Calculated properties

- N-covered Al(111) at a coverage of 4.8 N atoms/nm², starting from the clean surface, reaction 1/2 N2(g) → N(surface), simulation cell with a 0.83 nm² cross-section parallel to the surface: RPBE//r²SCAN+rVV10 (remark: r2SCAN+rVV10 missed its lab check; a rebuilt layer, which a real surface needn't reach) mean reaction energy (from zero up to this coverage) -0.98 eV, mean reaction energy (from 3.6 per nm² up to this coverage) -0.81 eV
- monolayer MoS2 with O_S substitutions at a density of 5.7 nm⁻², reaction S(surface) + H2O(g) → O(surface) + H2S(g), simulation cell with a 1.40 nm² cross-section parallel to the surface: r²SCAN+rVV10 (remark: not checked against measurements) mean reaction energy (from zero up to this coverage) 1.24 eV, mean reaction energy (from 2.9 per nm² up to this coverage) 1.32 eV